DFT results

Q: What does r2SCAN+rVV10 give for tetrakis(dimethylamido)hafnium adsorbed on a full inhibitor layer of pyridine (bound by pyridine → pyridine*; 2.5 per nm²), less one molecule per cell, on clean (0001) facet of Ru (surface cell area 1.57 nm²)?
A: The nearest-neighbor distance from the molecule's H to surface Ru is 2.14 Å, the z-position of the precursor Hf relative to the top heavy atom of the undisturbed layer is 2.8 Å and the Bader net charge of the adsorbate is 0.06 e.

Task: estimate the r2SCAN+rVV10 result for H2 adsorbed on amorphous SiO2 with 4.1 OH per nm², carrying the product of O-H* + RuCp2 → O-Ru(C5H5)* + CpH (surface cell area 1.45 nm²) (remark: one patch of a glass that a learned potential made; the precursor's own reaction is doubtful; the slab has a lower form).
Answer: nearest-neighbor distance from the molecule's H to surface Ru 1.76 Å, (d_ads − d_gas)/d_gas for the molecule's most stretched H-H bond 13 % and Bader net charge of the adsorbate -0.02 e